{"compound": "oxygen interstitial (O_i) in low-density amorphous InGaZnO4, density 5.24 g/cc", "system": "charge -1, with O bonded to Zn at 1.95 Å, Zn at 1.95 Å, In at 2.11 Å", "method": "r2SCAN", "remark": "a learned potential made the glass", "QTAIM charge of that O atom [e]": -1.26}